Simulation summary

Within r2SCAN-L, Mn2SnGe (space group I4mm) (+1% biaxial strain in the (001) plane) is found to have a theoretical band-gap energy of 0.00 eV. Within DD-RSH-CAM, Zn2HgP6F6 (space group C2/m) is found to have a theoretical band-gap energy of 1.82 eV.